Calculated properties

Ag5Au6Al (Cmmm, No. 65); r2SCAN meta-GGA; C_abs/V of a small sphere in water (400–700 nm): 31 μm²/μm³; C_abs/V of a small sphere in water (700–1350 nm): 1.2 μm²/μm³
Sc3GeSe2 (Immm, No. 71); r2SCAN meta-GGA; C_abs/V of a small sphere in water (400–700 nm): 15 μm²/μm³; C_abs/V of a small sphere in water (700–1350 nm): 9.4 μm²/μm³
Sr2PtRhN2 (Pmmm, No. 47); r2SCAN meta-GGA; C_abs/V of a small sphere in water (400–700 nm): 29 μm²/μm³; C_abs/V of a small sphere in water (700–1350 nm): 5.8 μm²/μm³
Bi4As3 (R-3m); r²SCAN+rVV10; C_abs/V of a small sphere in water (400–700 nm): 5.3 μm²/μm³; C_abs/V of a small sphere in water (700–1350 nm): 1.4 μm²/μm³
YRh2Bi2 (Pmmn); r2SCAN meta-GGA; C_abs/V of a small sphere in water (400–700 nm): 16 μm²/μm³; C_abs/V of a small sphere in water (700–1350 nm): 5.1 μm²/μm³
La2PS (R-3m, No. 166); r²SCAN+rVV10; C_abs/V of a small sphere in water (400–700 nm): 8.7 μm²/μm³; C_abs/V of a small sphere in water (700–1350 nm): 26 μm²/μm³
Na2AuZn3 (R-3m, No. 166); r2SCAN meta-GGA; C_abs/V of a small sphere in water (400–700 nm): 15 μm²/μm³; C_abs/V of a small sphere in water (700–1350 nm): 2.8 μm²/μm³
Sc4MgRh2Zn (R-3m, No. 166); r2SCAN meta-GGA; C_abs/V of a small sphere in water (400–700 nm): 17 μm²/μm³; C_abs/V of a small sphere in water (700–1350 nm): 9.8 μm²/μm³